We ran HSE06 on r2SCAN geometries on a Zn atom (bonded to 4 O; 3.69 Å from the defect) at an O vacancy (charge 0; the missing O was bonded to 2 Ga and 1 Zn; nearest metals Ga at 1.2 Å, Ga at 1.7 Å, Zn at 2.7 Å, Ga at 3.1 Å and Zn at 3.3 Å) in Ga-Zn-O in the amorphous phase (Ga:Zn at. ratio 1:1) (remark: such values missed their lab check; a learned potential made the glass) and found that its quadrupole coupling C_Q of ⁶⁷Zn is 27.1 MHz.
We ran DFT (r2SCAN) on a Zn atom (bonded to 5 O; to 4 O without the defect; 2.58 Å from the defect) at an O vacancy (charge +2; the missing O was bonded to 2 In, 1 Ga and 1 Zn; nearest metals In at 2.1 Å, Ga at 2.2 Å, In at 2.3 Å, Zn at 2.6 Å and In at 3.2 Å) in amorphous In-Ga-Zn oxide (In:Ga:Zn = 2:3:1) (remark: such values missed their lab check; a learned potential made the glass) and found that its quadrupole coupling C_Q of ⁶⁷Zn is 14.3 MHz and its field-gradient asymmetry η is 0.30.
We ran HSE06 on r2SCAN geometries on a Zn atom (bonded to 4 O; 3.38 Å from the defect) at interstitial H (charge -1; as a hydroxyl; nearest metals Zn at 2.4 Å, Ga at 2.4 Å, Ga at 2.6 Å, Ga at 2.8 Å and Zn at 3.1 Å) in amorphous In-Ga-Zn oxide (In:Ga:Zn = 1:3:6) (remark: such values missed their lab check; a learned potential made the glass; metals trap two of the electrons, and in HSE06 such forms are almost never as stable as charge +1) and found that its quadrupole coupling C_Q of ⁶⁷Zn is -28.1 MHz.
When a Zn atom (bonded to 4 O; 2.96 Å from the defect) at an O vacancy (charge +2; the missing O was bonded to 2 In and 1 Ga; nearest metals Ga at 2.2 Å, In at 2.3 Å, In at 2.4 Å, Zn at 3.0 Å and In at 3.0 Å) in In-Ga-Zn oxide (amorphous, 4:1:1 metal atomic ratio) is calculated with HSE06 on r2SCAN geometries (remark: such values missed their lab check; a learned potential made the glass; includes a lasting rearrangement of the glass), the quadrupole coupling C_Q of ⁶⁷Zn is 28.5 MHz.
We ran HSE06 on r2SCAN geometries on a Zn atom (neighbours O at 1.84, 1.85 and 1.99 Å; nearest metal Ga at 2.96 Å; 2.58 Å from the defect) at an O vacancy (charge +2; the missing O was bonded to 2 Ga and 1 Zn; nearest metals Zn at 2.6 Å, Ga at 2.9 Å, Ga at 3.0 Å, Zn at 3.1 Å and Zn at 3.2 Å) in In-Ga-Zn oxide (amorphous, 1:1:2 metal atomic ratio) (remark: such values missed their lab check; a learned potential made the glass; includes a lasting rearrangement of the glass) and found that its quadrupole coupling C_Q of ⁶⁷Zn is 51.5 MHz and its field-gradient asymmetry η is 0.70.
We ran r2SCAN with semicore states on a Zn atom (bonded to 4 O at 1.89 to 2.09 Å) in In-Zn-O in the amorphous phase (In:Zn at. ratio 5:1) (defect-free, melt-quenched sample 7) (remark: such values missed their lab check; a learned potential made the glass) and found that its quadrupole coupling C_Q of ⁶⁷Zn is 26.7 MHz.
When a Zn atom (bonded to 4 O; 3.48 Å from the defect) at interstitial H (charge +1; as a hydroxyl; nearest metals Zn at 2.5 Å, Zn at 2.5 Å, Ga at 2.7 Å, Zn at 2.9 Å and Zn at 3.3 Å) in amorphous Ga-Zn oxide (Ga:Zn = 1:5) is calculated with HSE06 on r2SCAN geometries (remark: such values missed their lab check; a learned potential made the glass; the sign means little, as η is near 1), the quadrupole coupling C_Q of ⁶⁷Zn is -22.4 MHz.
We ran LAK on r2SCAN geometries on a Zn atom (bonded to 4 O; 3.78 Å from the defect) (the lower in coupling of 2 such) at an O vacancy (charge +2; the missing O was bonded to 3 In; nearest metals In at 2.0 Å, In at 2.3 Å, Zn at 3.3 Å, In at 3.3 Å and In at 3.6 Å) in In-Zn-O in the amorphous phase (In:Zn at. ratio 2:1) (remark: such values missed their lab check; a learned potential made the glass; the structure isn't a minimum in HSE06; includes a lasting rearrangement of the glass) and found that its quadrupole coupling C_Q of ⁶⁷Zn is -25.4 MHz.